According to DFT-PBE, a freestanding sheet of Cd2SSe (remark: doubtful) has a CBM depth below vacuum of 4.72 eV.

According to PW91, CdHgS2 (P-4m2) has a lowest zone-centre optic mode frequency (negative when imaginary) of 34.60 cm⁻¹.

According to LAK, AuCuSn2 (P-3m1) (uniaxial strain ∥ [0001]: +3%) has a density of states within about 0.2 eV of the Fermi energy of 0.302 states/eV per atom and a ⟨v_F⟩ of 11.81 10⁵ m/s.

According to DFT-PBEsol, Ge5Se4Te (C2/m) has a V/N of 22.2 A^3/atom.

According to DFT-PBE, Pb3Zn2S3Se2 (R3m) (remark: doubtful: the gap is so narrow that the bands may be inverted) has an average electron effective mass of 0.23 m_0.

At the DFT-PBE level, Sr2TiRuO6 (I4/m) (ε_biax = +0.5% in the (001) plane) shows a calculated E_gap of 0.00 eV.

At the DFT (LDA) level, B2 TmMg shows an E_f of -0.07 eV atom⁻¹.

At the DFT (r2SCAN) level, VGeSi (Fdd2) (uniaxial strain ∥ [100]: -0.75%) shows an a of 4.605 angstrom, a b of 8.501 angstrom, a c-axis lattice parameter of 8.231 angstrom, a ρ of 6.253 g/cm^3, a mean nearest-neighbour (NN) spacing of 2.499 angstrom and a minimum first-shell coordination distance d_min of Ge of 2.488 angstrom.

According to DFT-PBEsol, Cd2MnO4 (Fmmm) (on the lattice of Pb2MnO4) (remark: doubtful) has a density of states within about 0.4 eV of the Fermi energy of 0.101 states/eV per atom.

At the DFT-PBEsol level, BiSc2InN4 (P4/mmm) shows a V/N of 12.9 A^3/atom.

At the optB88-vdW level, Sn2AsF (Pmn21) (remark: doubtful; without LO-TO splitting) shows a highest-frequency Γ mode without LO–TO splitting of 225 cm⁻¹.

At the DFT-PBEsol level, Ga4PAsSb2 (Cm) (ε_biax = +1.6% in the (001) plane) (remark: doubtful: the gap is so narrow that the bands may be crossed or inverted) shows a calculated E_gap of 0.09 eV.